Simulation summary

| compound | symmetry | case | theory | remark | result |
|---|---|---|---|---|---|
| magnesium nickel oxide MgNiO3 | C2/m | - | DFT-HSE06 | - | calculated minimum direct energy gap 3.15 eV |
| barium nickel oxide Ba3NiO4 | Cmcm | - | DFT-r2SCAN | - | B0 86 GPa |
| Zn2InGaO5 | P63/mmc | - | DFT-r2SCAN | - | density ρ 6.22 g/cm^3; energy above the lowest-energy combination of other phases 16 meV/atom; cohesive energy per atom 4.31 eV per atom |
| Mn5Rh4Au4Sn intermetallic | P4/nmm | - | DFT-r2SCAN | - | largest atomic magnetic moment 4.07 Bohr magnetons; μ0M 0.26 T; Fermi-level spin polarization magnitude 12 %; energy of the lowest non-ferromagnetic order relative to the ferromagnetic state -9 meV per magnetic atom |
| tantalum oxide Ta4O9 | C2/c | (1 1 0) surface | DFT-r2SCAN | may be polar | E_surf 1.3 J/m2 |
| Tl2ReTc3O16 | P-1 | - | DFT-HSE06 | - | calculated electronic band gap 2.8 eV |
| CaYMgTaO6 | Pc | - | DFT-r2SCAN | - | density ρ 6.08 g/cm^3; energy above the lowest-energy combination of other phases -11 meV/atom; cohesive energy per atom 6.69 eV per atom |
| Si | Pbam | - | r2SCAN+rVV10 | - | magnetic moment per atom 0.0 μB/atom |
| potassium sodium rhodium fluoride KNa11Rh6F36 | R3 | - | DFT-r2SCAN | - | formation energy per atom -2.4 eV per atom |
| magnesium rhodium iridium oxide MgRhIr2O8 | Immm | - | DFT-r2SCAN | - | density ρ 8.36 g/cm^3; energy above the lowest-energy combination of other phases 14 meV/atom; cohesive energy per atom 4.92 eV per atom; DOS at the Fermi level 0.35 per eV per atom |
| MgBe3(CO3)4 | C2 | - | r2SCAN+rVV10 | - | magnetic moment per atom 0.0 μB/atom |
| samarium thallium silicide Sm5TlSi2 | I4/mcm | - | r2SCAN+rVV10 | - | atomic volume 27 Å3/atom |
| Zr9Pb2C8 | P-3m1 | - | DFT-r2SCAN | - | formation energy per atom -0.9 eV per atom |
| LaRuIrSi2 | I-4m2 | - | DFT-r2SCAN | - | average vacancy-set energy 2.61 eV |
| Bi2SF4 | P-3m1 | - | r2SCAN+rVV10 | - | shear modulus 12 GPa; Young's modulus of elasticity 32 GPa |
| BC2N | Pmm2 | - | r2SCAN+rVV10 | - | magnetic moment per atom 0.0 μB/atom |
| K3SbO4 | P2/c | - | r2SCAN+rVV10 | - | atomic volume 16 Å3/atom |
| SrCa3Lu8O16 | Pmn21 | (010) surface | DFT-r2SCAN | - | ionisation energy 5.5 eV |
| Ca2BiI | R-3m | carriers: holes | HSE06 without spin-orbit coupling, at 300 K | - | hole density-of-states effective mass (HSE06, no SOC) 1.50 m_e |
| SrPbGaTaO6 | R3 | - | DFT-HSE06 | - | calculated electronic band gap 4.7 eV |
| nickel indium oxide Ni2In2O7 | P-1 | - | DFT-r2SCAN | - | shear modulus 40 GPa; Young's modulus of elasticity 108 GPa |
| LiHg32Be6MoSe40 | P-4 | - | DFT-HSE06 | - | calculated electronic band gap 0.0 eV |
| titanium ruthenium tin silicide Ti2Ru4SnSi | I4_1/amd | (1 0 3) surface | r2SCAN+rVV10 | - | E_surf 2.9 J/m2 |
| In3Hf6N4 | R3m | - | DFT-r2SCAN | - | density ρ 11.99 g/cm^3; energy above the lowest-energy combination of other phases 66 meV/atom; cohesive energy per atom 6.20 eV per atom; DOS at the Fermi level 0.41 per eV per atom |
| TiMnIr2 intermetallic | Fm-3m | - | DFT-r2SCAN | - | largest atomic magnetic moment 3.95 Bohr magnetons; μ0M 0.99 T; Fermi-level spin polarization magnitude 22 %; energy of the lowest non-ferromagnetic order relative to the ferromagnetic state 66.3 meV per magnetic atom |
| Ca7MgMn15BeP16 | P1 | - | DFT-r2SCAN | - | shear modulus 45 GPa; Young's modulus of elasticity 111 GPa |
| cesium mercury tin selenide Cs2HgSnSe4 | C2/c | - | r2SCAN+rVV10 | - | degree of elongation of the equilibrium particle shape 1.01; flatness of the crystal's equilibrium form 1.32; percentage of total facet area from the dominant form in the equilibrium morphology 21 %; weighted surface energy γ̄ (Wulff shape) 0.27 J/m2; ΔEf (5 nm particle) -0.833 eV per atom; Wulff shape sphericity Ψ 0.92 |
| cesium indium bromide Cs2InBr5 | P4/mmm | - | DFT-HSE06 | - | calculated minimum direct energy gap 2.87 eV; calculated Eg^SOC 2.81 eV |
| gold thorium niobium oxide AuTh2Nb3O12 | C2/c | - | DFT-r2SCAN | - | shear modulus 31 GPa; Young's modulus of elasticity 86 GPa |
| Sn6SiO8 | P6_3mc | (11-20) surface | DFT-r2SCAN | - | E_surf 0.3 J/m2 |
| Ca5Sn2Te8 | Immm | - | DFT-r2SCAN | - | formation energy per atom -1.3 eV per atom |
| Bi4O4Se3 | Amm2 | (1 0 2) surface | r2SCAN+rVV10 | - | E_surf 0.6 J/m2 |